Computed values

HSE06 run on (10-10)-oriented BaMn2F6 surface in P-31m, terminated by a half layer of BaF2 over Mn, from the bulk band edges finished: electron affinity (EA) = 1.7 eV
r²SCAN run on (1 0 3)-oriented Cu2CdSiSe4 surface in I-42m, terminated by Cu over Se, from the bulk band edges finished: electron affinity (EA) = 4.3 eV
HSE06 run on (1 0 0)-oriented Ag2BeSnS4 surface in I-4, terminated by S over S, from the bulk band edges finished: electron affinity (EA) = 5.2 eV
r²SCAN run on (1 0 0)-oriented Ba2MgB2S6 surface in C2/m, terminated by S over Ba, from the bulk band edges finished: electron affinity (EA) = 2.5 eV
r²SCAN run on BaZnSiO4 in P63, (11-20) surface, ending in half a plane of Ba over O, from the bulk band edges finished: electron affinity (EA) = 0.9 eV
r²SCAN run on (1 0 -1)-oriented SrLa2RhO6 surface in P2_1/c, terminated by O over O, O and La, from the bulk band edges finished: electron affinity (EA) = 3.5 eV
r²SCAN run on (2 0 -1)-oriented alpha-Hf2O(PO4)2 surface, terminated by O over O and P, from the bulk band edges finished: electron affinity (EA) = 2.7 eV
HSE06 run on (1 0 2)-oriented LaSiP3 surface in P2_1/c, terminated by La over P, from the bulk band edges finished: electron affinity (EA) = 3.5 eV
HSE06 run on jadeite (NaAlSi2O6), (1 1 -1) facet, terminated by NaO over SiO, from the bulk band edges finished: electron affinity (EA) = 1.0 eV
r²SCAN run on (0 1 0)-oriented SrAl2S4 surface in Fddd, terminated by S over 2 Sr, from the bulk band edges finished: electron affinity (EA) = 1.4 eV
r²SCAN run on (0 1 0)-oriented GaO surface in Imm2, terminated by Ga over 2 O, from the bulk band edges finished: electron affinity (EA) = 4.1 eV
r²SCAN run on (1 0 0)-oriented Li2EuGeS4 surface in I-42m, terminated by 2 S over Li2EuGe, from the bulk band edges finished: electron affinity (EA) = 4.3 eV